Relaxed structures from a DFT study of an O vacancy near the interface of orthorhombic HfO2(100) on amorphous Al2O3

They can include metastable forms and reference structures, such as a clean host or a free molecule. Learned potentials proposed many of the starting structures, and made any amorphous part.

A periodic cell (Al54Hf50O180, charge -2), relaxed in r2SCAN:
284
Lattice="11.2608 0 0 0.0512 11.2991 0 0 0 24.4026" pbc="T T T"
O 6.045 1.642 0.074
O 7.078 3.969 0.055
O 8.595 6.089 0.14
O 3.616 8.157 0.093
O 7.516 8.64 0.068
O 1.454 3.332 0.224
O 4.664 4.501 0.21
O 8.86 2.158 0.45
O 10.036 10.007 0.359
O 11.089 6.416 0.494
O 1.696 10.86 0.523
Hf 4.123 6.404 1.045
Hf 6.298 11.126 0.952
Hf 2.045 1.493 1.13
Hf 8.82 4.245 1.131
Hf 11.09 8.282 1.182
Hf 1.08 5.002 1.411
Hf 3.264 9.779 1.411
Hf 9.827 0.611 1.531
Hf 5.503 3.12 1.497
Hf 7.534 7.205 1.476
O 8.115 10.883 1.935
O 10.566 3.985 2.044
O 1.556 8.523 2.037
O 3.665 2.295 2.082
O 5.931 6.148 2.199
O 9.444 7.915 2.383
O 5.146 10.1 2.442
O 0.453 1.166 2.473
O 2.828 5.601 2.485
O 6.026 1.234 2.641
O 7.325 3.421 2.563
O 3.875 7.941 2.712
O 8.379 5.666 2.764
O 10.53 10.258 2.827
O 1.51 3.517 2.889
O 0.396 6.361 3.09
O 7.107 8.468 3.13
O 9.352 1.73 3.205
O 2.596 10.815 3.175
O 4.985 4.024 3.323
Hf 4.252 0.622 3.512
Hf 8.756 9.636 3.641
Hf 2.126 7.389 3.731
Hf 11.076 2.879 3.771
Hf 6.627 5.163 3.853
Hf 3.105 3.993 4.049
Hf 9.871 6.374 4.049
Hf 7.505 1.852 4.059
Hf 5.302 8.647 4.058
Hf 0.778 10.859 4.087
O 3.156 1.961 4.648
O 0.925 8.793 4.624
O 7.689 11.07 4.607
O 9.97 4.333 4.664
O 5.462 6.603 4.707
O 0.139 1.292 5.131
O 2.427 5.789 5.08
O 9.191 8.101 5.06
O 4.669 10.393 5.094
O 6.939 3.573 5.191
O 3.535 8.096 5.342
O 5.826 1.333 5.362
O 1.312 3.516 5.438
O 8.091 5.839 5.369
O 10.322 10.341 5.412
O 8.809 2.039 5.821
O 11.082 6.548 5.817
O 6.586 8.843 5.812
O 4.302 4.267 5.875
O 2.035 11.028 5.869
Hf 4.208 6.33 6.35
Hf 6.472 10.887 6.336
Hf 1.96 1.773 6.379
Hf 8.72 4.088 6.386
Hf 10.974 8.604 6.353
Hf 9.946 0.623 6.697
Hf 5.489 2.868 6.718
Hf 0.982 5.116 6.683
Hf 7.729 7.415 6.681
Hf 3.264 9.667 6.695
O 6.052 6.224 7.247
O 3.776 1.696 7.305
O 10.537 3.962 7.305
O 1.533 8.535 7.278
O 8.278 10.777 7.292
O 0.466 1.117 7.737
O 2.737 5.648 7.691
O 9.501 7.931 7.732
O 7.26 3.404 7.766
O 5.054 10.17 7.779
O 6.135 1.144 8.017
O 1.617 3.373 8.05
O 8.426 5.649 7.969
O 3.902 7.917 7.961
O 10.625 10.157 7.996
O 9.379 1.746 8.491
O 4.906 3.956 8.506
O 0.395 6.256 8.454
O 7.162 8.469 8.465
O 2.704 10.748 8.504
Hf 4.382 0.578 9.01
Hf 11.075 2.853 9.017
Hf 6.605 5.141 8.982
Hf 2.125 7.36 8.959
Hf 8.831 9.682 9.023
Hf 3.095 4.002 9.338
Hf 9.852 6.369 9.317
Hf 0.834 10.776 9.268
Hf 7.574 1.848 9.395
Hf 5.365 8.55 9.366
O 5.347 6.504 9.816
O 3.191 1.954 9.923
O 0.936 8.759 9.899
O 10.027 4.336 9.991
O 7.691 11.11 9.954
O 2.438 5.725 10.216
O 0.187 1.192 10.297
O 6.961 3.577 10.361
O 9.261 8.094 10.383
O 8.023 5.859 10.519
O 4.726 10.308 10.491
O 3.507 8.042 10.631
O 10.268 10.387 10.59
O 5.717 1.334 10.678
O 1.303 3.464 10.703
O 6.719 8.848 11.016
O 8.838 2.024 11.167
O 4.326 4.232 11.227
O 11.059 6.585 11.184
O 2.095 10.877 11.184
Hf 1.884 1.558 11.488
Hf 8.595 4.151 11.624
Hf 4.084 6.267 11.593
Hf 11.016 8.711 11.607
Hf 6.5 10.821 11.665
Hf 0.792 5.028 11.878
Hf 7.844 7.388 11.929
Hf 9.986 0.61 12.123
Hf 3.39 9.52 12.083
Hf 5.34 2.741 12.165
O 5.886 6.768 12.335
O 10.401 4.078 12.648
O 3.416 1.948 12.725
O 2.357 5.901 12.702
O 8.399 10.632 12.658
O 1.491 8.498 12.759
O 0.417 1.615 12.909
O 7.095 3.395 12.954
O 8.315 5.685 13.08
O 9.642 8.054 13.085
O 11.057 10.305 13.076
O 6.108 0.932 13.166
O 5.197 9.793 13.178
O 3.81 7.688 13.395
O 7.36 8.218 13.809
O 9.411 1.917 13.9
Al 10.941 2.937 13.929
O 1.372 3.857 13.867
Al 5.613 7.746 13.877
O 2.852 10.411 13.875
Al 2.105 7.135 14.011
Al 8.647 9.474 14.035
Al 2.886 2.867 14.148
O 4.412 3.756 14.124
Al 1.184 9.88 14.157
Al 7.909 2.696 14.331
O 0.311 6.329 14.43
Al 7.669 5.687 14.723
Al 10.132 7.314 14.693
Al 6.364 0.326 14.79
O 5.918 6.038 14.788
Al 4.196 9.92 14.981
Al 4.458 5.132 15.181
O 7.744 10.504 15.221
O 2.753 5.796 15.318
O 1.582 8.39 15.26
O 8.101 4.096 15.404
Al 0.98 4.93 15.375
O 10.002 9.008 15.355
O 6.971 1.798 15.46
O 2.297 2.112 15.527
O 5.236 8.48 15.472
O 10.791 3.815 15.579
O 0.755 10.944 15.594
O 8.883 6.574 15.707
O 5.039 11.298 15.778
Al 1.605 0.915 16.491
O 3.221 9.914 16.502
Al 10.96 9.925 16.549
Al 9.364 3.918 16.664
O 4.41 4.85 16.936
Al 2.207 8.609 16.918
Al 8.152 10.251 16.921
Al 6.067 8.101 16.991
Al 7.292 1.967 17.154
O 1.165 5.217 17.199
O 9.034 2.279 17.312
O 7.807 8.58 17.294
O 6.612 6.414 17.413
O 9.749 10.827 17.404
Al 2.912 5.643 17.477
Al 4.313 10.979 17.477
Al 8.525 6.85 17.636
O 7.212 0.275 17.704
O 0.414 1.361 17.742
O 3.103 7.364 17.741
O 2.764 0.668 17.819
O 0.725 9.159 17.775
O 6.399 3.192 17.861
Al 5.899 4.824 17.898
O 5.321 9.4 17.907
O 8.989 5.051 17.963
O 10.292 7.154 18.204
Al 10.022 1.122 18.304
Al 0.208 5.85 18.562
O 4.998 0.285 19.032
Al 1.611 1.105 19.142
O 3.099 5.342 19.296
Al 0.046 8.339 19.266
Al 6.841 0.128 19.426
O 1.215 7.002 19.445
Al 4.993 9.228 19.608
O 1.671 2.869 19.697
O 5.811 4.918 19.66
O 7.96 6.783 19.685
O 10.175 2.169 19.794
O 10.824 4.76 19.779
Al 3.054 7.241 19.758
O 4.985 7.475 19.826
O 3.212 9.194 19.832
O 8.802 0.229 19.859
Al 9.01 5.131 19.94
O 0.496 11.156 19.934
O 9.777 8.879 20.097
Al 3.049 3.874 20.238
O 6.798 1.625 20.344
O 4.431 2.814 20.325
O 8.066 3.712 20.278
Al 6.284 6.441 20.313
O 6.432 10.002 20.341
Al 0.113 3.234 20.433
O 2.701 0.577 20.485
Al 4.38 1.063 20.494
Al 6.236 3.366 20.484
Al 8.572 2.011 20.611
Al 10.204 10.554 20.632
Al 2.06 10.234 20.77
O 0.818 8.931 20.944
Al 8.877 7.674 21.138
O 9.265 5.957 21.553
O 3.018 7.155 21.77
O 2.537 4.257 21.939
O 4.976 0.293 21.988
O 6.398 6.231 22.044
O 7.712 8.698 22.008
O 0.261 2.752 22.128
Al 6.3 10.275 22.11
O 6.211 3.502 22.28
O 8.702 2.062 22.367
O 0.472 6.29 22.386
Al 0.285 8.045 22.356
O 2.792 10.099 22.43
O 10.216 10.547 22.373
O 5.272 8.842 22.467
Al 2.137 5.869 22.631
O 9.833 7.95 22.834
Al 3.574 8.543 22.788
Al 1.835 2.937 22.958
Al 6.562 7.757 23.079
Al 3.775 0.068 23.349
Al 10.025 5.966 23.277
O 2.77 1.543 23.423
Al 10.145 2.447 23.393
Al 7.27 2.461 23.428
Al 6.019 4.968 23.388
Al 8.796 9.565 23.394
O 7.407 10.873 23.377
O 10.005 4.193 23.757
O 0.804 8.868 23.772
Al 0.226 10.621 23.78
O 11.059 1.079 24.194
O 2.413 5.826 24.348
O 5.89 6.673 24.297

A periodic cell (Al54Hf50O180, charge -1, net moment 1 μB), relaxed in r2SCAN:
284
Lattice="11.2608 0 0 0.0512 11.2991 0 0 0 24.4026" pbc="T T T"
O 7.086 3.955 0.043
O 6.098 1.597 0.083
O 3.613 8.155 0.092
O 7.497 8.661 0.09
O 1.438 3.333 0.214
O 4.671 4.488 0.228
O 8.594 6.093 0.151
O 10.027 10.007 0.358
O 8.897 2.168 0.478
O 11.096 6.427 0.512
O 1.642 10.856 0.552
Hf 6.392 11.076 0.93
Hf 4.132 6.391 1.046
Hf 2.005 1.504 1.117
Hf 8.826 4.242 1.135
Hf 11.083 8.298 1.188
Hf 1.09 5.015 1.41
Hf 3.235 9.748 1.395
Hf 9.851 0.619 1.525
Hf 5.515 3.075 1.482
Hf 7.533 7.204 1.486
O 3.771 2.028 1.942
O 8.143 10.884 1.944
O 10.589 4.017 2.062
O 1.552 8.546 2.057
O 5.918 6.168 2.219
O 9.44 7.914 2.392
O 5.088 10.2 2.381
O 0.432 1.177 2.469
O 2.826 5.628 2.506
O 7.318 3.424 2.562
O 6.063 1.224 2.681
O 3.874 7.976 2.709
O 1.594 3.457 2.844
O 8.361 5.664 2.774
O 10.553 10.254 2.828
O 0.408 6.363 3.111
O 7.094 8.522 3.103
O 2.64 10.97 3.085
O 9.37 1.747 3.208
O 4.931 3.984 3.28
Hf 4.337 0.669 3.659
Hf 2.128 7.409 3.746
Hf 8.785 9.64 3.66
Hf 11.108 2.891 3.758
Hf 6.604 5.14 3.85
Hf 7.537 1.853 4.061
Hf 3.086 4.074 4.097
Hf 9.869 6.361 4.052
Hf 5.314 8.633 4.052
Hf 0.812 10.882 4.068
O 0.962 8.832 4.631
O 7.702 11.072 4.614
O 3.19 2.019 4.65
O 9.972 4.327 4.664
O 5.452 6.603 4.701
O 0.158 1.301 5.116
O 2.42 5.822 5.108
O 9.193 8.099 5.059
O 4.681 10.378 5.066
O 6.926 3.555 5.186
O 5.788 1.314 5.345
O 3.548 8.105 5.349
O 1.314 3.542 5.419
O 8.078 5.831 5.364
O 10.334 10.35 5.399
O 8.808 2.036 5.829
O 11.082 6.562 5.816
O 6.589 8.838 5.807
O 2.083 11.057 5.827
O 4.321 4.296 5.873
Hf 6.49 10.874 6.348
Hf 1.957 1.795 6.383
Hf 8.72 4.088 6.389
Hf 4.217 6.354 6.378
Hf 10.974 8.615 6.357
Hf 9.951 0.624 6.699
Hf 5.485 2.873 6.726
Hf 0.972 5.133 6.704
Hf 7.738 7.411 6.689
Hf 3.256 9.669 6.706
O 3.775 1.707 7.3
O 10.537 3.968 7.302
O 6.059 6.237 7.251
O 1.534 8.547 7.279
O 8.288 10.776 7.289
O 0.474 1.118 7.721
O 2.74 5.652 7.696
O 9.508 7.935 7.733
O 7.258 3.408 7.76
O 5.049 10.175 7.762
O 6.139 1.145 8.005
O 1.617 3.377 8.041
O 8.429 5.652 7.966
O 3.9 7.923 7.968
O 10.628 10.162 7.992
O 9.383 1.746 8.486
O 4.907 3.958 8.498
O 0.396 6.261 8.455
O 7.165 8.479 8.457
O 2.702 10.755 8.494
Hf 4.386 0.579 9.012
Hf 11.076 2.854 9.022
Hf 6.61 5.141 8.988
Hf 2.128 7.362 8.975
Hf 8.837 9.682 9.034
Hf 3.098 4 9.344
Hf 9.853 6.369 9.327
Hf 0.836 10.774 9.274
Hf 7.579 1.845 9.399
Hf 5.373 8.547 9.374
O 5.349 6.503 9.815
O 3.19 1.953 9.917
O 0.934 8.76 9.899
O 7.69 11.11 9.95
O 10.027 4.336 9.987
O 2.437 5.725 10.218
O 0.191 1.194 10.286
O 6.967 3.577 10.353
O 9.261 8.094 10.385
O 8.025 5.859 10.518
O 4.727 10.306 10.479
O 3.507 8.04 10.631
O 10.27 10.388 10.59
O 5.717 1.335 10.675
O 1.303 3.464 10.7
O 6.722 8.847 11.011
O 8.839 2.02 11.161
O 4.328 4.23 11.219
O 11.06 6.583 11.183
O 2.094 10.877 11.177
Hf 1.88 1.557 11.489
Hf 8.593 4.149 11.628
Hf 4.084 6.265 11.597
Hf 11.015 8.711 11.615
Hf 6.496 10.82 11.669
Hf 0.791 5.026 11.884
Hf 7.844 7.387 11.935
Hf 9.978 0.608 12.132
Hf 3.386 9.518 12.086
Hf 5.333 2.738 12.173
O 5.886 6.769 12.333
O 10.398 4.074 12.646
O 3.412 1.946 12.724
O 2.359 5.896 12.704
O 8.395 10.629 12.658
O 1.491 8.496 12.758
O 0.412 1.613 12.905
O 7.093 3.39 12.951
O 8.311 5.683 13.079
O 9.641 8.053 13.087
O 11.056 10.304 13.077
O 6.105 0.931 13.168
O 5.194 9.792 13.166
O 3.808 7.685 13.392
O 7.357 8.217 13.81
O 9.404 1.915 13.899
Al 10.937 2.934 13.93
O 1.368 3.853 13.866
Al 5.61 7.743 13.877
O 2.85 10.409 13.874
Al 2.104 7.131 14.013
Al 8.643 9.473 14.04
Al 2.883 2.865 14.149
O 4.41 3.755 14.116
Al 1.182 9.879 14.162
Al 7.902 2.696 14.334
O 0.311 6.326 14.425
Al 7.667 5.689 14.723
Al 10.135 7.315 14.696
Al 6.36 0.328 14.795
O 5.915 6.039 14.785
Al 4.189 9.919 14.985
Al 4.458 5.128 15.18
O 7.741 10.508 15.223
O 2.752 5.792 15.32
O 1.579 8.388 15.259
O 8.092 4.098 15.405
Al 0.976 4.927 15.375
O 9.999 9.009 15.356
O 6.96 1.804 15.465
O 2.297 2.11 15.528
O 5.231 8.482 15.468
O 10.784 3.816 15.577
O 0.752 10.944 15.597
O 8.885 6.572 15.707
O 5.033 11.296 15.779
Al 1.609 0.912 16.493
O 3.214 9.915 16.504
Al 10.956 9.927 16.552
Al 9.357 3.923 16.662
O 4.412 4.844 16.934
Al 2.202 8.607 16.919
Al 8.147 10.251 16.923
Al 6.065 8.099 16.985
Al 7.284 1.968 17.159
O 1.161 5.215 17.197
O 9.029 2.281 17.305
O 7.805 8.579 17.292
O 6.609 6.412 17.411
O 9.745 10.829 17.41
Al 2.91 5.639 17.469
Al 4.311 10.977 17.477
Al 8.522 6.848 17.632
O 7.208 0.276 17.71
O 0.417 1.359 17.743
O 3.098 7.361 17.741
O 2.767 0.669 17.824
O 0.719 9.155 17.777
O 6.394 3.184 17.89
Al 5.898 4.822 17.899
O 5.317 9.395 17.901
O 8.974 5.049 17.965
O 10.287 7.148 18.207
Al 10.022 1.131 18.287
Al 0.206 5.846 18.562
O 4.995 0.261 19.043
Al 1.612 1.1 19.145
O 3.095 5.338 19.29
Al 0.04 8.332 19.267
Al 6.844 0.118 19.432
O 1.21 6.997 19.45
Al 4.984 9.232 19.599
O 1.663 2.863 19.701
O 5.804 4.921 19.661
O 7.951 6.78 19.693
Al 3.051 7.237 19.748
O 10.163 2.158 19.789
O 10.814 4.755 19.773
O 4.978 7.479 19.832
O 3.205 9.191 19.837
O 8.786 0.218 19.878
Al 9 5.125 19.938
O 0.496 11.152 19.941
O 9.773 8.872 20.102
Al 3.043 3.87 20.232
O 4.424 2.807 20.317
O 8.059 3.704 20.285
Al 6.274 6.442 20.317
O 6.432 9.987 20.343
O 6.786 1.614 20.357
Al 0.099 3.228 20.421
O 2.701 0.572 20.493
Al 4.38 1.058 20.494
Al 6.227 3.36 20.465
Al 8.564 2 20.613
Al 10.198 10.55 20.628
Al 2.051 10.231 20.768
O 0.814 8.924 20.951
Al 8.869 7.665 21.131
O 9.261 5.952 21.556
O 3.016 7.146 21.773
O 2.533 4.254 21.937
O 4.974 0.287 21.997
O 7.71 8.684 22.02
O 0.239 2.761 22.121
O 6.384 6.231 22.052
Al 6.3 10.267 22.101
O 6.188 3.497 22.273
O 8.694 2.06 22.377
O 0.469 6.285 22.402
Al 0.282 8.04 22.359
O 2.783 10.091 22.439
O 10.21 10.536 22.373
O 5.269 8.849 22.494
Al 2.135 5.862 22.629
O 9.831 7.943 22.846
Al 3.568 8.533 22.776
Al 1.814 2.937 22.941
Al 6.555 7.754 23.087
Al 3.748 0.076 23.331
Al 10.021 5.968 23.277
O 2.735 1.537 23.406
Al 7.249 2.465 23.395
Al 10.14 2.455 23.394
Al 6.018 4.962 23.385
Al 8.804 9.55 23.383
O 7.416 10.862 23.368
O 10.005 4.2 23.768
O 0.801 8.863 23.779
Al 0.216 10.617 23.771
O 11.061 1.08 24.18
O 5.894 6.666 24.309
O 2.422 5.818 24.352

A periodic cell (Al54Hf50O180, charge +2), relaxed in r2SCAN:
284
Lattice="11.2608 0 0 0.0512 11.2991 0 0 0 24.4026" pbc="T T T"
O 6.161 1.564 0.039
O 7.09 3.948 0.006
O 1.355 3.49 0.149
O 8.556 6.163 0.145
O 3.585 8.208 0.08
O 7.505 8.808 0.146
O 4.71 4.546 0.279
O 10.052 10.119 0.35
O 8.991 2.207 0.534
O 11.06 6.493 0.546
O 1.852 11.03 0.462
Hf 6.649 11.048 0.87
Hf 1.902 1.749 1.082
Hf 8.828 4.275 1.125
Hf 4.142 6.434 1.072
Hf 10.988 8.371 1.2
Hf 5.52 3 1.434
Hf 1.071 5.133 1.45
Hf 3.019 9.662 1.415
Hf 7.522 7.272 1.521
O 4.888 10.41 1.456
Hf 9.916 0.69 1.566
O 3.761 1.846 1.759
O 8.24 10.98 2.022
O 10.597 4.066 2.078
O 1.456 8.493 2.097
O 5.875 6.377 2.359
O 9.397 7.937 2.418
O 0.495 1.178 2.48
O 7.293 3.406 2.525
O 2.84 5.697 2.546
O 6.064 1.155 2.68
O 1.653 3.434 2.743
O 3.836 8.104 2.744
O 8.32 5.677 2.757
O 10.609 10.231 2.822
O 7.039 8.734 3.028
O 2.672 10.848 3.106
O 9.412 1.788 3.241
O 4.891 3.95 3.187
O 0.41 6.327 3.179
Hf 4.313 0.652 3.653
Hf 8.842 9.654 3.72
Hf 11.139 2.912 3.772
Hf 6.604 5.06 3.827
Hf 2.13 7.402 3.83
Hf 7.545 1.807 4.07
Hf 3.085 4.088 4.115
Hf 9.856 6.314 4.091
Hf 5.383 8.37 4.118
Hf 0.84 10.863 4.116
O 3.177 2.002 4.579
O 7.764 11.083 4.645
O 9.957 4.302 4.669
O 0.991 8.828 4.69
O 5.415 6.44 4.785
O 4.828 10.275 4.783
O 0.163 1.285 5.112
O 9.183 8.07 5.068
O 6.897 3.507 5.167
O 2.399 5.811 5.151
O 5.753 1.263 5.333
O 1.31 3.533 5.371
O 8.049 5.789 5.356
O 3.583 8.042 5.407
O 10.34 10.322 5.39
O 8.786 2.017 5.837
O 11.054 6.537 5.837
O 6.609 8.752 5.801
O 2.15 11.054 5.808
O 4.275 4.223 5.87
Hf 6.472 10.814 6.313
Hf 1.937 1.789 6.394
Hf 8.697 4.05 6.41
Hf 10.942 8.586 6.397
Hf 4.192 6.283 6.476
Hf 9.916 0.599 6.715
Hf 5.466 2.817 6.741
Hf 0.942 5.101 6.736
Hf 7.743 7.349 6.74
Hf 3.187 9.598 6.743
O 3.752 1.677 7.28
O 10.523 3.927 7.288
O 6.048 6.212 7.29
O 1.505 8.502 7.304
O 8.265 10.732 7.276
O 0.465 1.078 7.707
O 2.711 5.595 7.739
O 4.994 10.144 7.665
O 7.238 3.371 7.764
O 9.499 7.895 7.761
O 6.118 1.097 7.994
O 1.595 3.339 8.025
O 8.418 5.612 7.975
O 3.864 7.875 8.013
O 10.605 10.133 7.993
O 9.367 1.709 8.482
O 4.884 3.934 8.485
O 0.376 6.221 8.465
O 7.145 8.462 8.455
O 2.674 10.706 8.494
Hf 4.36 0.536 9.001
Hf 11.057 2.822 9.034
Hf 6.595 5.097 9.016
Hf 2.097 7.324 9.03
Hf 8.815 9.659 9.054
Hf 0.812 10.756 9.292
Hf 7.556 1.812 9.406
Hf 3.08 3.963 9.362
Hf 9.84 6.34 9.357
Hf 5.365 8.492 9.393
O 5.337 6.466 9.832
O 3.166 1.911 9.897
O 0.914 8.74 9.909
O 7.678 11.088 9.946
O 10.01 4.306 9.979
O 0.173 1.178 10.29
O 2.406 5.688 10.251
O 6.94 3.541 10.369
O 9.247 8.075 10.403
O 4.714 10.264 10.441
O 8.012 5.833 10.527
O 3.488 7.997 10.649
O 10.258 10.373 10.597
O 5.695 1.299 10.664
O 1.294 3.437 10.7
O 6.715 8.826 11.007
O 8.827 2.004 11.154
O 4.312 4.205 11.199
O 11.057 6.567 11.185
O 2.072 10.859 11.168
Hf 1.87 1.539 11.504
Hf 8.591 4.127 11.64
Hf 4.076 6.233 11.622
Hf 11 8.703 11.632
Hf 6.479 10.8 11.668
Hf 0.804 5.017 11.884
Hf 7.84 7.373 11.945
Hf 9.959 0.603 12.14
Hf 3.363 9.499 12.072
Hf 5.341 2.727 12.157
O 5.878 6.767 12.334
O 10.409 4.073 12.638
O 8.381 10.614 12.646
O 3.417 1.941 12.708
O 2.359 5.872 12.739
O 1.48 8.493 12.762
O 0.395 1.603 12.914
O 7.085 3.396 12.947
O 8.318 5.681 13.078
O 9.645 8.052 13.116
O 5.177 9.785 13.137
O 11.033 10.299 13.096
O 6.122 0.929 13.162
O 3.793 7.685 13.398
O 7.358 8.211 13.828
O 2.841 10.423 13.849
O 9.379 1.942 13.907
Al 10.924 2.939 13.933
O 1.379 3.811 13.919
Al 5.595 7.758 13.865
Al 2.097 7.139 14.023
Al 8.651 9.477 14.036
O 4.422 3.776 14.081
Al 2.917 2.847 14.154
Al 1.178 9.896 14.159
Al 7.881 2.735 14.35
O 0.329 6.338 14.435
Al 7.655 5.75 14.709
Al 10.162 7.334 14.721
Al 6.393 0.362 14.794
O 5.907 6.079 14.784
Al 4.198 9.949 14.937
Al 4.476 5.131 15.162
O 7.784 10.553 15.217
O 1.565 8.408 15.268
O 8.023 4.154 15.406
Al 0.977 4.93 15.375
O 2.766 5.797 15.351
O 5.227 8.52 15.444
O 9.995 9.03 15.399
O 6.929 1.851 15.49
O 2.468 2.038 15.552
O 10.756 3.868 15.563
O 0.771 10.965 15.609
O 8.911 6.572 15.722
O 5.067 11.296 15.758
Al 1.727 0.864 16.497
O 3.201 9.972 16.467
Al 9.322 4.052 16.612
Al 10.991 9.939 16.564
O 4.457 4.855 16.921
Al 6.106 8.145 16.927
Al 2.218 8.64 16.911
Al 8.226 10.299 16.901
Al 7.292 2.026 17.173
O 9.043 2.383 17.212
O 1.171 5.207 17.198
O 7.84 8.637 17.289
Al 2.932 5.658 17.402
O 6.629 6.476 17.388
O 9.82 10.91 17.439
Al 4.357 10.976 17.428
Al 8.521 6.893 17.625
O 7.335 0.329 17.732
O 0.544 1.447 17.72
O 3.096 7.382 17.73
O 0.736 9.17 17.807
O 2.819 0.63 17.91
Al 5.941 4.878 17.881
O 5.322 9.397 17.863
O 6.43 3.217 18.003
O 8.903 5.091 17.981
Al 10.126 1.293 18.063
O 10.29 7.138 18.225
Al 0.229 5.838 18.56
O 5.093 0.292 18.927
Al 1.688 1.151 19.17
O 3.111 5.366 19.249
Al 11.29 8.309 19.264
Al 6.925 0.076 19.425
O 1.211 6.986 19.466
Al 4.963 9.236 19.539
O 5.857 5.021 19.643
O 10.127 2.05 19.712
O 10.784 4.724 19.73
O 7.938 6.853 19.709
Al 3.047 7.231 19.694
O 1.663 2.861 19.773
O 3.19 9.225 19.757
Al 8.986 5.157 19.925
O 4.945 7.518 19.874
O 0.622 11.211 20
O 8.657 0.15 20.138
O 9.787 8.926 20.092
O 4.439 2.912 20.248
Al 3.031 3.935 20.222
Al 4.683 1.195 20.34
O 6.688 1.627 20.343
O 8.099 3.687 20.294
Al 6.273 6.523 20.345
O 6.364 9.986 20.334
Al 0.029 3.189 20.36
Al 6.26 3.45 20.37
O 2.887 0.63 20.616
Al 8.536 1.957 20.626
Al 10.228 10.604 20.623
Al 2.015 10.175 20.661
O 0.801 8.914 20.943
Al 8.864 7.722 21.101
O 9.279 6.022 21.542
O 3.027 7.218 21.783
O 2.498 4.362 21.911
O 5.026 0.386 21.97
O 7.715 8.733 22.033
O 0.14 2.806 22.078
O 6.355 6.33 22.092
Al 6.338 10.321 22.066
O 6.149 3.589 22.21
Al 3.33 0.436 22.392
O 8.652 2.089 22.395
Al 0.292 8.118 22.41
O 2.74 10.107 22.365
O 10.307 10.592 22.37
O 0.467 6.364 22.457
Al 2.139 5.954 22.651
O 5.287 9.01 22.666
Al 3.59 8.583 22.767
Al 1.693 3.102 22.874
O 9.841 8.024 22.896
Al 6.572 7.837 23.141
O 2.649 1.709 23.311
Al 7.154 2.52 23.284
Al 10.001 6.027 23.278
Al 8.863 9.616 23.344
O 7.481 10.92 23.302
Al 10.097 2.504 23.409
Al 6.033 5.026 23.391
O 9.968 4.259 23.76
O 0.841 8.961 23.833
Al 0.269 10.71 23.772
O 11.141 1.168 24.198
O 2.433 5.887 24.382
O 5.925 6.738 24.375
